Formula	System	Functional	Remark	Result
bond cleavage in adsorbed N(CH3)2 yielding CH3NCH2* + H* on the Mo/Si termination of tetragonal MoSi2(110)	-	harmonic transition-state theory on rev-vdW-DF2	this method missed its lab check on barriers	log10 of the forward rate constant in s⁻¹ at 200 °C 3.3; log10 of the forward rate constant in s⁻¹ at 300 °C 4.8; log10 of the forward rate constant in s⁻¹ at 400 °C 5.9; log10 of the site-normalized backward rate constant in s⁻¹ at unit coverages, 300 °C 1.9
reaction Rh(CH2CHCH2)(CO)2* → Rh(CO)2* + CH2CHCH2* on Si-terminated MnP-type RhSi(011) (axes b < a < c) precovered with 7.6 Cl per nm²	slab area 1.58 × 10⁻¹⁴ cm² per cell	harmonic transition-state theory on RPBE//rev-vdW-DF2	the layer rearranges into a higher form than its reference, and a lower one may exist; the barrier may be too high, as the path starts above the reactants' lowest state; may be too fast, as any rise to the separated fragments isn't counted; the reactant is unbound in this method, so this means little	log10 of the forward rate constant in s⁻¹ at 200 °C 10.1; log10 of the forward rate constant in s⁻¹ at 300 °C 10.8; log10 of the forward rate constant in s⁻¹ at 400 °C 11.3
elementary step MoN(PF3)3* → Mo(PF3)3* + N* over Mo/N-terminated β-Mo2N(001)	-	harmonic transition-state theory on optB88-vdW//rev-vdW-DF2	the same calculation in rev-vdW-DF2 missed its lab check on barriers; the program warned about an electronic state	log10 of the forward rate constant in s⁻¹ at 200 °C 11.6; log10 of the forward rate constant in s⁻¹ at 300 °C 11.9; log10 of the forward rate constant in s⁻¹ at 400 °C 12.1
the reaction Ru(acac)3* → Ru(CH3C(O)CHC(CH2)O)(acac)2* + H* on Al/Ru-terminated RuAl(110)	acac: acetylacetonate	harmonic transition-state theory on r²SCAN+rVV10//rev-vdW-DF2	the same calculation in rev-vdW-DF2 missed its lab check on barriers; the barrier may be far too high, as the path may not begin at the reactant's lowest pose; the slab's lower magnetic state isn't used	log10 of the forward rate constant in s⁻¹ at 200 °C 10.8; log10 of the forward rate constant in s⁻¹ at 300 °C 11.0; log10 of the forward rate constant in s⁻¹ at 400 °C 11.2; log10 of the site-normalized backward rate constant in s⁻¹ at unit coverages, 300 °C 4.8; base-10 logarithm of the reactive sticking coefficient at 300 °C 0.0
Al(CH3CH(CH2)CH3)3Cl(a) → Al(CH3CH(CH2)CH3)3(a) + Cl(a) on Al/Cu-terminated η2-CuAl(001) in the b < c < a setting	-	harmonic transition-state theory on r²SCAN+rVV10//rev-vdW-DF2	the same calculation in rev-vdW-DF2 missed its lab check on barriers	log10 of the forward rate constant in s⁻¹ at 200 °C 5.3; log10 of the forward rate constant in s⁻¹ at 300 °C 6.7; log10 of the forward rate constant in s⁻¹ at 400 °C 7.6
reaction cyclo[CH2CH2CH2CHCH]* → cyclo[CH2CH2CHCHCH]* + H* on Si-terminated HfSi(210) (axes b < c < a)	-	harmonic transition-state theory on optB88-vdW//rev-vdW-DF2	the same calculation in rev-vdW-DF2 missed its lab check on barriers	log10 of the forward rate constant in s⁻¹ at 200 °C 3.5; log10 of the forward rate constant in s⁻¹ at 300 °C 5.0; log10 of the forward rate constant in s⁻¹ at 400 °C 6.0; log10 of the site-normalized backward rate constant in s⁻¹ at unit coverages, 300 °C 9.3; base-10 logarithm of the reactive sticking coefficient at 300 °C -3.5
the reaction HCl* + O* → OH* + Cl* on Si-terminated ZrSi2(021) (axes c < a < b)	-	harmonic transition-state theory on optB88-vdW//rev-vdW-DF2	the same calculation in rev-vdW-DF2 missed its lab check on barriers	log10 k_fwd (s⁻¹ per site, unit coverages) at 200 °C 12.1; log10 k_fwd (s⁻¹ per site, unit coverages) at 300 °C 12.1; log10 k_fwd (s⁻¹ per site, unit coverages) at 400 °C 12.1; log10 of the site-normalized backward rate constant in s⁻¹ at unit coverages, 300 °C 2.2
reaction ScCp2Cl* → ScCp2* + Cl* on Al/Sc-terminated Al3Sc(111) precovered with 6.9 Cl per nm²	slab area 2.03 × 10⁻¹⁴ cm² per cell	harmonic transition-state theory on r²SCAN+rVV10//rev-vdW-DF2	the same calculation in rev-vdW-DF2 missed its lab check on clean surfaces' barriers; an adsorbed state may be short-lived; the barrier may be too high, as the path starts above the reactants' lowest state; may be too fast, as any rise to the separated fragments isn't counted	log10 of the forward rate constant in s⁻¹ at 200 °C 3.6; log10 of the forward rate constant in s⁻¹ at 300 °C 5.0; log10 of the forward rate constant in s⁻¹ at 400 °C 5.9
Hf(NH2)I3* + H* → Hf(NH2)I2* + HI* on HfN(100) (Hf/N termination)	-	harmonic transition-state theory on rev-vdW-DF2	this method missed its lab check on barriers; freeing the products takes more than this barrier; a reactant or product has no intact minimum	log10 k_fwd (s⁻¹ per site, unit coverages) at 200 °C -14.8; log10 k_fwd (s⁻¹ per site, unit coverages) at 300 °C -9.9; log10 k_fwd (s⁻¹ per site, unit coverages) at 400 °C -6.4
RhCl(CO)2* → RhCl(CO)* + CO* over RhAl(110) terminated by Al and Rh, H precoverage 11.9 nm⁻²	slab area 1.01 × 10⁻¹⁴ cm² per cell	harmonic transition-state theory on r²SCAN+rVV10//rev-vdW-DF2	the same calculation in rev-vdW-DF2 missed its lab check on clean surfaces' barriers; the saddle has no imaginary mode on a rigid slab; may be too fast, as any rise to the separated fragments isn't counted	log10 of the forward rate constant in s⁻¹ at 200 °C 2.5; log10 of the forward rate constant in s⁻¹ at 300 °C 4.3; log10 of the forward rate constant in s⁻¹ at 400 °C 5.6; log10(reaction probability per collision from the gas) at 300 °C, site blocking by the layer ignored 0.0
MoO2I2* → MoO2I* + I* on Mo(110) already carrying 3.6 × 10¹⁴ C2H5/cm²	slab area 1.12 × 10⁻¹⁴ cm² per cell	harmonic transition-state theory on optB88-vdW//rev-vdW-DF2	the same calculation in rev-vdW-DF2 missed its lab check on clean surfaces' barriers; the layer rearranges into a higher form than its reference, and a lower one may exist; no saddle, as the path falls straight to the products; may be too fast, as any rise to the separated fragments isn't counted	log10 of the forward rate constant in s⁻¹ at 200 °C 11.9; log10 of the forward rate constant in s⁻¹ at 300 °C 12.0; log10 of the forward rate constant in s⁻¹ at 400 °C 12.1; log10(reaction probability per collision from the gas) at 300 °C, site blocking by the layer ignored 0.0
the reaction SiH3CH3* → SiH2CH3* + H* on Si-terminated TaSi2(10-12) precovered with 9.2 Cl per nm²	1.53 nm² cell	harmonic transition-state theory on RPBE//rev-vdW-DF2	the surface itself rearranges; the layer has a lower arrangement that the search missed; the layer rearranges into a higher form than its reference, and a lower one may exist; may include a further rebuilding of the surface; the layer is metastable; the reactant is unbound in this method, so this means little	log10 of the forward rate constant in s⁻¹ at 200 °C -9.4; log10 of the forward rate constant in s⁻¹ at 300 °C -6.0; log10 of the forward rate constant in s⁻¹ at 400 °C -3.6
the reaction CN* → C* + N* on Ir(100)	-	harmonic transition-state theory on RPBE//rev-vdW-DF2	-	log10 of the forward rate constant in s⁻¹ at 200 °C -2.9; log10 of the forward rate constant in s⁻¹ at 300 °C -0.1; log10 of the forward rate constant in s⁻¹ at 400 °C 1.8; log10 of the site-normalized backward rate constant in s⁻¹ at unit coverages, 300 °C -1.0
reaction Ru(dmbd)* → Ru(CH3C(CH)C(CH2)CH3)* + H* on Ru/Si-terminated CsCl-type RuSi(110) precovered with 14.4 Si per nm²	0.97 nm² cell, dmbd: 2,3-dimethylbutadiene	harmonic transition-state theory on optB88-vdW//rev-vdW-DF2	the same calculation in rev-vdW-DF2 missed its lab check on clean surfaces' barriers; the barrier may be too high, as the path starts above the reactants' lowest state; the surface itself rearranges; the layer rearranges into a higher form than its reference, and a lower one may exist; the barrier may be too low, as DFT didn't follow the whole path	log10 of the forward rate constant in s⁻¹ at 200 °C -8.0; log10 of the forward rate constant in s⁻¹ at 300 °C -4.4; log10 of the forward rate constant in s⁻¹ at 400 °C -1.9
reaction ZrI4* + AlI2* → AlI3* + ZrI3* on D0₂₃-structured ZrAl3(110) with Al termination	-	harmonic transition-state theory on optB88-vdW//rev-vdW-DF2	the same calculation in rev-vdW-DF2 missed its lab check on barriers; only an estimate, as no saddle converged; further bonds break past the saddle	log10 k_fwd (s⁻¹ per site, unit coverages) at 200 °C 8.0; log10 k_fwd (s⁻¹ per site, unit coverages) at 300 °C 8.8; log10 k_fwd (s⁻¹ per site, unit coverages) at 400 °C 9.4; log10 of the site-normalized backward rate constant in s⁻¹ at unit coverages, 300 °C 11.3
RhO–acac bond cleavage in RhO(acac)*, leaving RhO* and acac*, on Rh(100)	acac: acetylacetonate	harmonic transition-state theory on optB88-vdW//rev-vdW-DF2	the same calculation in rev-vdW-DF2 missed its lab check on barriers	log10 of the forward rate constant in s⁻¹ at 200 °C 5.0; log10 of the forward rate constant in s⁻¹ at 300 °C 6.4; log10 of the forward rate constant in s⁻¹ at 400 °C 7.3; log10 of the site-normalized backward rate constant in s⁻¹ at unit coverages, 300 °C 9.0
H loss from adsorbed SiH3CH3 to give SiH2CH3* and H* on the Ni/Si termination of NiSi(111) after preadsorption of 5.2 CH3/nm²	slab area 1.16 × 10⁻¹⁴ cm² per cell	harmonic transition-state theory on rev-vdW-DF2	this method missed its lab check on clean surfaces' barriers; DFT didn't follow the whole path	log10 of the forward rate constant in s⁻¹ at 200 °C 4.9; log10 of the forward rate constant in s⁻¹ at 300 °C 5.8; log10 of the forward rate constant in s⁻¹ at 400 °C 6.4; log10 of the site-normalized backward rate constant in s⁻¹ at unit coverages, 300 °C 7.7
O atom transfer from adsorbed MoOI to the Si-terminated Mo5Si3(110) surface, leaving MoI*	-	harmonic transition-state theory on r²SCAN+rVV10//rev-vdW-DF2	the same calculation in rev-vdW-DF2 missed its lab check on barriers	log10 of the forward rate constant in s⁻¹ at 200 °C 7.6; log10 of the forward rate constant in s⁻¹ at 300 °C 8.5; log10 of the forward rate constant in s⁻¹ at 400 °C 9.1; log10 of the site-normalized backward rate constant in s⁻¹ at unit coverages, 300 °C 7.3
decomposition of adsorbed Ta(CH3O)2(NH2) to adsorbed Ta(CH3O)2(NH) and adsorbed H on the nitrogen-terminated (10-11) face of ε-TaN	-	harmonic transition-state theory on r²SCAN+rVV10//rev-vdW-DF2	the same calculation in rev-vdW-DF2 missed its lab check on barriers; the barrier may be too low, as DFT didn't follow the whole path	log10 of the forward rate constant in s⁻¹ at 200 °C 8.6; log10 of the forward rate constant in s⁻¹ at 300 °C 9.5; log10 of the forward rate constant in s⁻¹ at 400 °C 10.2; log10 of the site-normalized backward rate constant in s⁻¹ at unit coverages, 300 °C -5.6
CH3C(CH)(CH2)NH2* dissociation to CH3C(C)(CH2)NH2* + H* at the (111) surface of platinum	-	harmonic transition-state theory on r²SCAN+rVV10//rev-vdW-DF2	the same calculation in rev-vdW-DF2 missed its lab check on barriers	log10 of the forward rate constant in s⁻¹ at 200 °C 7.8; log10 of the forward rate constant in s⁻¹ at 300 °C 8.8; log10 of the forward rate constant in s⁻¹ at 400 °C 9.5; log10 of the site-normalized backward rate constant in s⁻¹ at unit coverages, 300 °C 6.3
reaction Al(N(CH3)2)3* → Al(N(CH3)2)2* + N(CH3)2* on Al-terminated NiAl(100)	-	harmonic transition-state theory on optB88-vdW//rev-vdW-DF2	the same calculation in rev-vdW-DF2 missed its lab check on barriers	log10 of the forward rate constant in s⁻¹ at 200 °C 6.6; log10 of the forward rate constant in s⁻¹ at 300 °C 7.8; log10 of the forward rate constant in s⁻¹ at 400 °C 8.7; log10 of the site-normalized backward rate constant in s⁻¹ at unit coverages, 300 °C 6.5; base-10 logarithm of the reactive sticking coefficient at 300 °C 0.0
the reaction SiH2I2* → SiHI2* + H* on Ni-terminated δ-Ni2Si(100) (axes b < a < c) precovered with 2.9 CH2CHCH2 per nm²	1.05 nm² cell	harmonic transition-state theory on RPBE//rev-vdW-DF2	the layer rearranges into a higher form than its reference, and a lower one may exist; it may split as it lands	log10 of the forward rate constant in s⁻¹ at 200 °C 10.8; log10 of the forward rate constant in s⁻¹ at 300 °C 11.2; log10 of the forward rate constant in s⁻¹ at 400 °C 11.5
HCOOH* → HCO* + OH* step on chd-precovered Ru(0001) (1.9 chd nm⁻²)	1.59 nm² cell, chd: 1,3-cyclohexadiene	harmonic transition-state theory on optB88-vdW//rev-vdW-DF2	the same calculation in rev-vdW-DF2 missed its lab check on clean surfaces' barriers	log10 of the forward rate constant in s⁻¹ at 200 °C 9.7; log10 of the forward rate constant in s⁻¹ at 300 °C 10.2; log10 of the forward rate constant in s⁻¹ at 400 °C 10.5
surface reaction Si2H6(ads) → 2 SiH3(ads) on Si-terminated NbSi2(10-12) with 3.9 N(CH3)2 per nm² coadsorbed	slab area 1.53 × 10⁻¹⁴ cm² per cell	harmonic transition-state theory on rev-vdW-DF2	this method missed its lab check on clean surfaces' barriers; the layer rearranges into a higher form than its reference, and a lower one may exist; an adsorbed state may be short-lived; an earlier saddle may be higher	log10 of the forward rate constant in s⁻¹ at 200 °C 10.2; log10 of the forward rate constant in s⁻¹ at 300 °C 10.4; log10 of the forward rate constant in s⁻¹ at 400 °C 10.6
reaction Si3H8* → SiH3SiH2* + SiH3* on Si-terminated CoSi2(111) precovered with 0.7 iPr-dad per nm²	1.49 nm² cell, iPr-dad: 1,4-diisopropyl-1,4-diazabutadiene	harmonic transition-state theory on RPBE//rev-vdW-DF2	the reactant is unbound in this method, so this means little	log10 of the forward rate constant in s⁻¹ at 200 °C 0.8; log10 of the forward rate constant in s⁻¹ at 300 °C 2.7; log10 of the forward rate constant in s⁻¹ at 400 °C 4.1
the reaction Ti(C6H6)2* → Ti(C6H6)* + C6H6* on Si-terminated C54-TiSi2(111) precovered with 5.5 I per nm²	1.82 nm² cell	harmonic transition-state theory on RPBE//rev-vdW-DF2	DFT didn't follow the whole path; may be too fast, as any rise to the separated fragments isn't counted; the reactant is unbound in this method, so this means little	log10 of the forward rate constant in s⁻¹ at 200 °C 11.3; log10 of the forward rate constant in s⁻¹ at 300 °C 11.6; log10 of the forward rate constant in s⁻¹ at 400 °C 11.8
reaction Co(iPr-amd)* + O* → Co* + CH3CH(CH3)NC(CH3)(O)NCH(CH3)CH3* on Co(0001)	iPr-amd: N,N'-diisopropylacetamidinate	harmonic transition-state theory on RPBE//rev-vdW-DF2	the path's real top is probably higher; only an estimate, as no saddle converged	log10 k_fwd (s⁻¹ per site, unit coverages) at 200 °C -12.9; log10 k_fwd (s⁻¹ per site, unit coverages) at 300 °C -8.6; log10 k_fwd (s⁻¹ per site, unit coverages) at 400 °C -5.6; log10 of the site-normalized backward rate constant in s⁻¹ at unit coverages, 300 °C 8.0
elementary step SiHCl3* → SiHCl2* + Cl* on Mo3Si(110) (Si termination) with PF3 pre-adsorbed at 3.7 per nm²	slab area 1.35 × 10⁻¹⁴ cm² per cell	harmonic transition-state theory on RPBE//rev-vdW-DF2	a lower path, on which other bonds change too, may exist; the reactant is unbound in this method, so this means little	log10 of the forward rate constant in s⁻¹ at 200 °C 1.4; log10 of the forward rate constant in s⁻¹ at 300 °C 3.3; log10 of the forward rate constant in s⁻¹ at 400 °C 4.5
reaction SiH3CH3* → CH3* + SiH3* on Si-terminated IrSi(011) (axes b < a < c) precovered with 2.5 CH2CHCH2 per nm²	slab area 1.57 × 10⁻¹⁴ cm² per cell	harmonic transition-state theory on r²SCAN+rVV10//rev-vdW-DF2	the same calculation in rev-vdW-DF2 missed its lab check on clean surfaces' barriers	log10 of the forward rate constant in s⁻¹ at 200 °C -9.0; log10 of the forward rate constant in s⁻¹ at 300 °C -5.4; log10 of the forward rate constant in s⁻¹ at 400 °C -2.9; log10(reaction probability per collision from the gas) at 300 °C, site blocking by the layer ignored -18.2
elementary step TiBr4* → TiBr3* + Br* on Al3Ti(110) (Al termination) with CH3CH(CH2)CH3 pre-adsorbed at 3.6 per nm²	slab area 1.4 × 10⁻¹⁴ cm² per cell	harmonic transition-state theory on optB88-vdW//rev-vdW-DF2	the same calculation in rev-vdW-DF2 missed its lab check on clean surfaces' barriers; the program warned about an electronic state; an adsorbed state may be short-lived; the layer rearranges into a higher form than its reference, and a lower one may exist; may be too fast, as any rise to the separated fragments isn't counted	log10 of the forward rate constant in s⁻¹ at 200 °C -2.2; log10 of the forward rate constant in s⁻¹ at 300 °C 0.2; log10 of the forward rate constant in s⁻¹ at 400 °C 1.9
reaction Co(tmeda)Cl2* → CoCl2* + tmeda* on Co/Si-terminated CoSi(100) precovered with 5.1 CH3 per nm²	1.56 nm² cell, tmeda: tetramethylethylenediamine	harmonic transition-state theory on RPBE//rev-vdW-DF2	no saddle was found on the path; may be too fast, as any rise to the separated fragments isn't counted; the reactant is unbound in this method, so this means little	log10 of the forward rate constant in s⁻¹ at 200 °C 13.0; log10 of the forward rate constant in s⁻¹ at 300 °C 13.1; log10 of the forward rate constant in s⁻¹ at 400 °C 13.1
the reaction TaCl5* → TaCl4* + Cl* on Al-terminated Al3Ta(110) precovered with 17.2 H per nm²	1.4 nm² cell	harmonic transition-state theory on rev-vdW-DF2	this method missed its lab check on clean surfaces' barriers; the surface itself rearranges; it may split as it lands; the search may have missed a lower arrangement of the layer; may include a further rebuilding of the surface; may be too fast, as any rise to the separated fragments isn't counted	log10 of the forward rate constant in s⁻¹ at 200 °C 10.9; log10 of the forward rate constant in s⁻¹ at 300 °C 11.1; log10 of the forward rate constant in s⁻¹ at 400 °C 11.2